RPBE on rescaled PBEsol geometries run on elemental silver in Fm-3m, atomic S adsorbate on the (111)-oriented surface, unreconstructed, with the A step (close-packed, with a square microfacet), on the vicinal (557) surface with terraces 14.1 Å wide, one S per 8.6 Å of step (remark: not checked against measurements; sensitive to the k-mesh) finished: energy gain on moving from the preferred terrace site to the preferred step site (positive if more stable at the step) = 0.16 eV, step energy change Δβ per unit length (S moved from terrace to step) = -18 meV/Å, log₁₀ of the step/terrace Boltzmann population ratio per site at 25 °C (lowest-energy site of each, dilute limit) = 2.8, log₁₀ of the step/terrace Boltzmann population ratio per site at 200 °C (lowest-energy site of each, dilute limit) = 1.7, log₁₀ of the step/terrace Boltzmann population ratio per site at 400 °C (lowest-energy site of each, dilute limit) = 1.2
scalar-relativistic LDA run on isolated system of one neutral sulfur atom and one neutral niobium atom, lowest electronic state found, relative to the separate atoms (remark: not checked against measurements) finished: interatomic potential at 0.5 Å = 1219.0 eV, interatomic potential at 0.6 Å = 696.3 eV, interatomic potential at 0.7 Å = 429.9 eV, interatomic potential at 0.8 Å = 274.1 eV, interatomic potential at 0.9 Å = 174.0 eV, interatomic potential at 1 Å = 109.1 eV
DD-r²SCAN run on InGaZnO4 in P2/m, Ir on Ga's site, with its cations ordered, net spin 1 μB at charge +1 and 2 μB at charge 0 (remark: a lower electronic state was found; such values missed their lab check) finished: Eem^vert (e⁻ capture, initial q = +1) = 0.21 eV, vertical optical transition energy for electron ionization at q = 0 = 2.68 eV, vertical emission energy for recombination of a valence band hole with the defect in charge state 0 = 1.40 eV, optical ionization energy (vertical) for hole detrapping from charge +1 = 3.87 eV
transition-state theory on rev-vdW-DF2//r²SCAN+rVV10 run on amorphous Al2O3 with 7.2 OH per nm², isopropoxodimethylaluminium adsorbed on a full inhibitor layer of bis(dimethylamino)dimethylsilane (bound by SiMe2(NMe2)2 + H* → SiC4H12N* + C2H7N; 1.8 per nm²), 1.11 nm² cell (remark: not checked against measurements; one patch of a glass that a learned potential made; the slab has a lower form; with estimated vibrations) finished: activation energy for molecular desorption from the Arrhenius equation at 250 °C = 1.66 eV, decadic logarithm of the molecular desorption rate constant in s⁻¹ at 150 °C = 1.6, decadic logarithm of the molecular desorption rate constant in s⁻¹ at 250 °C = 5.4, decadic logarithm of the molecular desorption rate constant in s⁻¹ at 350 °C = 8.0
DFT-HSE06 run on 4H-silicon carbide, pair made of O at an interstitial site and N at an interstitial site, 4H polytype, charge 0, spin 1/2, about Cs symmetry, nucleus: C with 4 Si at 1.84 to 1.93 Å, 3.14 Å from the atom with the most spin, mean of 2 alike (remark: this charge is never the stable one) finished: smallest-magnitude principal value of the ¹³C hyperfine tensor = 22.7 MHz, middle principal component of the carbon-13 HFC tensor (ordered by magnitude) = 22.8 MHz, ¹³C hyperfine tensor eigenvalue with the largest absolute value = 34.5 MHz, core-polarization contribution to the ¹³C isotropic hyperfine coupling constant = -3.63 MHz
DFT-r2SCAN run on amorphous InGaO_x (In/Ga = 2/1), In atom (bonded to 6 O; 3.77 Å from the defect) at an O vacancy (charge +2; the missing O was bonded to 2 In and 1 Ga; nearest metals Ga at 1.8 Å, In at 2.5 Å, In at 2.6 Å, In at 2.9 Å and In at 3.4 Å) (remark: not checked against measurements; a learned potential made the glass; includes a lasting rearrangement of the glass; without the cell's charged background, about 0.2 eV higher per unit of positive charge; with the core hole its sign may differ) finished: In 1s BE shift (initial state only) vs. mean In BE of the defect-free film = 0.09 eV, defect-induced initial-state shift in the In 1s binding energy of the same atom = -0.06 eV
ωB97M-V//ωB97X-D3(BJ) run on dissociative ionization of gas-phase AlFCl2 by electron impact to give AlCl2⁺ + F + 2e⁻ (remark: not checked against measurements) finished: thermochemical threshold at 0 K = 14.35 eV
HSE06 on r²SCAN geometries run on amorphous GaZnO_x (Ga/Zn = 1/1), O atom (bonded to 2 Ga and 1 Zn; 2.99 Å from the defect) at an O vacancy (charge 0; the missing O was bonded to 2 Ga and 1 Zn; nearest metals Zn at 1.6 Å, Ga at 1.6 Å, Ga at 2.7 Å, Zn at 3.7 Å and Ga at 3.7 Å) (remark: such values missed their lab check; a learned potential made the glass) finished: ¹⁷O QCC (C_Q) = 6.11 MHz
rev-vdW-DF2//r²SCAN+rVV10 run on amorphous HfO2 with 6.7 OH per 100 Å² of surface, inhibitor layer of trimethoxy(propyl)silane (bound by Si(nPr)(OMe)3 + H* → SiC5H13O2* + CH4O), 1.19 nm² cell (remark: r2SCAN+rVV10 missed its lab check on layers' densities and losses; one patch of a glass that a learned potential made) finished: coverage-dependent reaction energy per added molecule (0 to 0.8 molecules per nm²) = -0.85 eV, coverage-dependent reaction energy per added molecule (0.8 to 1.7 molecules per nm²) = -0.91 eV, coverage-dependent reaction energy per added molecule (1.7 to 2.5 molecules per nm²) = -0.37 eV, coverage-dependent reaction energy per added molecule (2.5 to 3.3 molecules per nm²) = 0.60 eV
r²SCAN+rVV10 on rescaled r²SCAN geometries run on cobalt monosilicide in P213, oxygen trapped by the cobalt vacancy (remark: not checked against measurements) finished: log₁₀(N_vac/N_host) for a trapped O fraction of 0.5 at T = 100 °C = -24.4, log₁₀(N_vac/N_host) for a trapped O fraction of 0.5 at T = 400 °C = -13.8, log₁₀(N_vac/N_host) for a trapped O fraction of 0.5 at T = 800 °C = -8.8
PBEsol ΔSCF on r²SCAN+rVV10 geometries run on Mo(110), with half a layer of O in threefold hollows (2×1), surface Mo atom (bonded to O and 10 Mo, and to Cl of the adsorbate; 1.1 Å below the adsorbate-free surface's top heavy atom) beside intact adsorbed SiMe3Cl, coverage 0.89 per nm² (remark: its lab check passed, but had no case like this; at best metastable, as a reacted form is lower) finished: Mo 3d5/2 XPS peak position on a Fermi-referenced binding-energy scale calibrated with one measured line = 228.07 eV, Mo 3d5/2 core-level shift with respect to the substrate line = 0.18 eV
r²SCAN+rVV10 run on GaN with 16.7% cation-site Lu doping in the layered-hexagonal (h-BN-type) phase, layers held planar, clamped to the wurtzite phase's (0001) plane at +3% biaxial strain, one quasi-random Ga40Lu8N48 cell (remark: the same calculation in HSE06 missed its lab check) finished: calculated band gap Eg (counting any defect levels) = 1.69 eV
ωB97M-V//ωB97X-D3(BJ) run on gas-phase dissociation MoO2(NEt2)⁻ → MoO2 + NEt2⁻ (remark: not checked against measurements) finished: dissociation energy D_0 = 4.79 eV
transition-state theory on r²SCAN+rVV10 run on pristine W(110), reaction Hf(OtBu)4 → Hf(OtBu)3* + OtBu* (Hf(OtBu)4 = tetrakis(tert-butoxo)hafnium) at a full inhibitor layer of acetic acid (bound by AcOH → C2H3O2* + ½ H2; 7.4 per nm²), 1.48 nm² cell, gas at 10 Pa (remark: not checked against measurements; a surface atom is drawn up, over an unknown barrier; from a constrained structure, not a true saddle; the inhibitors move aside, over an unknown barrier; with estimated vibrations) finished: log10 of the attempt frequency for reaction from the adsorbed state in s⁻¹ at 250 °C = 9.8, log k (base 10, k in s⁻¹) for the surface reaction from the adsorbed state at 250 °C = -70.3
r²SCAN+rVV10 run on a free-standing (010) film of 6 cation layers cut from monoclinic (P21/c) ZrO2, with 2 HCl taken up on each face per 27 Å² cell (remark: not checked against measurements) finished: mean cation–OH bond distance for 2-fold coordinated OH at the surface = 2.10 Å, mean Bader charge qB of surface OH species shared by 2 metal centres = -0.66 e
DFT-r2SCAN run on gold in Fm-3m, Ga substituting for Au at the unstable stacking fault for 1/6[11-2] slip on (111) (remark: not checked against measurements) finished: E_seg at the site nearest the fault plane, negative for binding = -0.048 eV, change in fault energy per 1% of sites, estimated for a dilute random solid solution = -3.1 mJ/m²
transition-state theory on ωB97M(2)//PBE0-D3(BJ) with Lindemann falloff run on the gas-phase reaction Ni(Me-amd)2 → Ni(Me-amd)(CH3) + CH3NCNCH3, Me-amd: N,N'-dimethylacetamidinate (remark: the same calculation in ωB97M-V missed its lab check on main-group rates; the saddle lies below the separated products; far from the other functionals; a ground state's spin is unsure; a bond opens before this saddle, over an unknown barrier; the products need a change of spin) finished: log10 of the upper limit to the rate constant in s⁻¹ at 300 °C in 100 Pa of N2 = -4.7
RPBE//rev-vdW-DF2 run on the reaction dmpd* → CH3C(CH2)CC(CH2)CH3* + H* on Ru(10-11), dmpd: 2,4-dimethylpentadienyl (remark: not checked against measurements) finished: reaction energy at infinite separation of the adsorbed species = -0.42 eV
B2GP-PLYP-D3(BJ)//ωB97X-D3(BJ) run on gas-phase dissociative electron attachment e⁻ + Mo(iPrCp) → Mo + iPrCp⁻ (remark: not checked against measurements) finished: thermochemical threshold at 0 K = 0.67 eV
r²SCAN+rVV10 run on 2-atom Ru cluster on θ-TaN(0001) with a full layer of NH in the sites of the next N, unreacted with the surface (remark: this method missed its lab check; rests on an intact structure that is metastable against reacting with the surface; the program warned about an electronic state; the slab's magnetism may be an artefact; an idealized termination; the flat form isn't level) finished: energy of the heaped or upright form less the flat-lying form = -0.33 eV
a mean-field microkinetic model on optB88-vdW//rev-vdW-DF2 (worse than guessing on published processes) run on thermal ALD of MoSi2 on Si-terminated tetragonal MoSi2(112) from Mo(N(CH3)2)4, then SiH4, doses: 10 Pa for 2 s then 100 Pa for 10 s, with 5 s purges (remark: this model missed its lab check; growth from the precursor alone may be false; the model has no sink for the precursor's carbon, so any that stays limits growth; unlimited, CVD-like growth from an endless supply of gas, off the film's composition, with solid Si3N4 favoured) finished: net GPC (Mo, 200 °C) = 1.4 atoms/nm², net GPC (Si, 200 °C) = 1.4 atoms/nm², net GPC (Mo, 300 °C) = 73 atoms/nm², net GPC (Si, 300 °C) = 18 atoms/nm²
ωB97M-V//ωB97X-D3(BJ) run on the gas-phase dissociation TaMeCl2⁺ → TaCl2 + CH3⁺ (remark: not checked against measurements; a ground state's spin is unsure) finished: dissociation energy D_0 = 5.70 eV
DFT-r2SCAN run on amorphous InGaZnO_x (In/Ga/Zn molar ratio 2/1/3), Zn atom (bonded to 4 O; 3.52 Å from the defect) at an O vacancy (charge +2; the missing O was bonded to 1 In, 1 Ga and 2 Zn; nearest metals Zn at 2.1 Å, Zn at 2.2 Å, In at 2.4 Å, Ga at 2.5 Å and In at 3.0 Å) (remark: such values missed their lab check; a learned potential made the glass) finished: ⁶⁷Zn NMR quadrupolar coupling parameter C_Q = -5.2 MHz, EFG asymmetry parameter η = 0.62
r²SCAN ΔSCF on r²SCAN+rVV10 geometries run on a-SiO2 functionalized with OH at 4.1 groups/nm², O atom (in a molecule with no bond to the surface; bonded to H and C; accepting an H bond from O, donating an H bond to O) of intact adsorbed MeOH, coverage 0.69 per nm² (remark: its lab check passed, but had no case like this; one small patch, and a learned potential made the glass; the surface is metastable, as it has a lower form) finished: O 1s core ionization energy (relative to the vacuum level of the surface with no adsorbate, calibrated using one experimental peak) = 538.78 eV, O 1s core-level shift with respect to the substrate line = 0.57 eV, O 1s initial-state shift vs. the substrate line = 0.02 eV, O 1s core-level shift from the substrate line (final-state part only) = 0.55 eV